First-principles data

[LAK on r2SCAN geometries] low-density non-crystalline InGaZnO4 (mass density 5.53 g/cm³), O atom (bonded to 1 In, 1 Ga and 1 Zn; 2.65 Å from the defect) at an O vacancy (charge 0; the missing O was bonded to 1 In and 2 Ga; nearest metals Ga at 1.5 Å, In at 1.7 Å, Ga at 2.5 Å, Zn at 3.3 Å and In at 3.4 Å) (remark: such values missed their lab check; a learned potential made the glass): quadrupole coupling C_Q of ¹⁷O = 4.48 MHz
[RPBE] the Ru adatom on Al/Ru-terminated CsCl-type RuAl(110), ideal cut (remark: not checked against measurements; its lowest form is Ru on Al's site plus Al adatom; uses lower magnetic states in which it wasn't relaxed): effective formation energy (against the bulk, stoichiometric crystal at 300 °C) = 1.28 eV